Calculated properties

r²SCAN+U predicts that CrRu(BO3)2 (R-3) has a bulk modulus of 219 GPa. revTPSS gives La2RuOs3 (R-3m) an E_f of 0.0 eV/atom. PBEsol predicts that LiCaSc8B8O3N3 (P3m1) has an E_f of -1.7 eV/atom. r2SCAN gives Rb2TlP7 (P1) an ε∞ (r2SCAN) of 5.73. derived from Boltzmann transport at a constant relaxation time (r²SCAN's bands fitted to HSE06's, with spin-orbit coupling), and from Boltzmann transport with scattering in proportion to the density of states (r²SCAN's bands fitted to HSE06's, with spin-orbit coupling) gives ZrMoTe2S2 (P-3m1) (temperature: 300, bands: hse06) a two-model consensus thermoelectric power at 300 K with no doping of -51 μV K⁻¹. r2SCAN gives Nb2Mn3Ni (P63/mmc) an atomic volume of 14 Å^3/atom. r²SCAN+rVV10 gives ZnIn2SnP4 (P-42m) a magnetization M of 0.0 μB per atom. Boltzmann equation in r²SCAN predicts that BeGaBO4 (I-4) has a fractional contribution of intermode tunnelling to κph at T = 300 K from the phonon Boltzmann equation in r2SCAN of 0.23 %, a ratio of largest to smallest principal lattice thermal conductivity at 300 K from the phonon Boltzmann equation at the r²SCAN level of 1.03, a r2SCAN BTE phonon thermal conductivity κph in the direction of poorest heat conduction at 300 K of 46.01 W/m·K, a mean relative phonon linewidth at 300 K (BTE, r2SCAN) of 0.54 % and a lattice thermal conductivity (κxx + κyy + κzz)/3 at 300 K (r2SCAN, BTE) of 46.95 W/m·K.